Simulation summary

## Si(001) with an overlayer of Al₂O₃, Al atom (bonded to 4 O at 1.73 to 1.86 Å; 4.3 Å from the defect's centre; 3.2 Å into the amorphous Al2O3 from the interface) at a Si dangling bond (backed by two Si and one O) (charge -1; 0.6 Å into the Si from the interface) in a stack
PBEsol ΔSCF on HSE06 geometries results
remark: atoms' shifts narrowly missed their lab check; one small model of the interface; the frozen core made Al's shifts 12% off in test molecules
ΔBE(Al 2p) vs. the interior mean of defect-free amorphous Al₂O₃: -0.81 eV
initial-state Al 2p CLS vs. the mean line of the defect-free a-Al₂O₃ interior: -0.66 eV
final-state contribution to the Al 2p core-level shift relative to the mean line inside defect-free amorphous Al₂O₃: -0.15 eV

## wurtzite AlN (P63mc), Zr on Al's site next to interstitial N, charge 0, atom: Al with 5 N at 1.90 to 1.93 Å, 1.9 Å from the defect
PBEsol ΔSCF on r2SCAN geometries results
remark: such values missed their lab check, which had only other elements
EB(Al 2p) − EB(Al 2p, perfect crystal): -0.18 eV